At the DFT-r2SCAN level, a Ga atom (with a share of the trapped electrons; neighbours O at 1.89, 1.95 and 1.95 Å; nearest metal Ga at 2.59 Å; 1.56 Å from the defect) at an O vacancy (charge 0; the missing O was bonded to 2 Ga and 1 Zn; nearest metals Ga at 1.5 Å, Ga at 1.6 Å, Zn at 2.2 Å, Zn at 3.6 Å and Zn at 3.6 Å) in amorphous InGaZnO_x (In/Ga/Zn molar ratio 1/4/1) (remark: such values missed their lab check; a learned potential made the glass) shows a quadrupole coupling C_Q of ⁷¹Ga of -20.4 MHz and a field-gradient asymmetry η of 0.42. At the r2SCAN on HSE06 geometries level, the silicon–magnesium complex (Si_Al–Mg_Al) in alpha-aluminum(III) oxide (charge +1, spin 1/2, about C1 symmetry, nucleus: O with 3 Al at 1.85 to 1.92 Å and 1 Mg at 2.09 Å, 2.68 Å from the atom with the most spin) (remark: in a test radical the isotropic part was over 25% off the all-electron value) shows an isotropic ¹⁷O hyperfine coupling a of -3.95 MHz and an axial ¹⁷O hyperfine coupling b (A∥ = a + 2b) of -5.74 MHz.